[PBEsol] orthorhombic Sn2MgO3 [#31]: average electron effective mass = 0.39 m₀
[LDA] tetragonal MgZnInAl2 [#107]: calculated Eg = 0.0 eV
[HSE12] tetragonal In [#139]: electronic DOS in a window of about ±0.2 eV centered on the Fermi energy = 0.343 states/eV per atom, Fermi velocity averaged over the Fermi surface = 19.04 10⁵ m/s
[r2SCAN] tetragonal LaBiAl2O6 [#123]: calculated Eg = 3.5 eV
[PBEsol] orthorhombic Sr2RuPdZn [#44]: electronic DOS in a window of about ±0.2 eV centered on the Fermi energy = 0.614 states/eV per atom
[DD-RSH-CAM] rhombohedral GeCl3 [#148]: calculated Eg = 7.1 eV
[MS2] ZrMnRhGe [F-43m]: heat of formation = -0.6 eV per atom
[SevenNet-l3i5 (machine-learned potential)] tetragonal Hf2MnPt9 [#123]: heat of formation = -0.9 eV per atom
[PBEsol] tetragonal CaPt2AlGa [#129]: electronic DOS in a window of about ±0.2 eV centered on the Fermi energy = 0.397 states/eV per atom, Hill shear modulus = 40.07 GPa, polycrystalline Young's modulus (Hill) = 108.2 GPa, stiffness matrix element C11 = 145.8 GPa, stiffness matrix element C12 = 103.4 GPa, stiffness matrix element C13 = 99.71 GPa
[PBEsol] tetragonal LuFeNO [#123]: longitudinal wave velocity of the polycrystalline aggregate = 5.757 km/s, S-wave velocity of the polycrystalline material = 3.340 km/s, θD from elastic constants = 490.5 K
[HSE12] In4GaB2P7 [Imm2], +2% biaxial strain in the (010) plane: calculated Eg = 1.3 eV
[MGGAC] CoPd2PtS6 [R-3]: electronic DOS in a window of about ±0.2 eV centered on the Fermi energy = 0.451 states/eV per atom
[EAM (force field)] tetragonal CoFe3Ni4 [#123] (remark: without LO-TO splitting): maximum zone-center phonon frequency (no LO-TO splitting) = 306 1/cm
[r2SCAN+rVV10] CdHg2S2Se [C2]: atomic volume = 24 Å³/atom
[r2SCAN] cubic K2NaFeBr6 [#225] (remark: not the ground state; doubtful): harmonic mean of the directional hole effective masses = 1.157 m₀
[r2SCAN] hexagonal PtZn2Ge [#194], -1.5% (0001) biaxial strain: atomic volume = 16 Å³/atom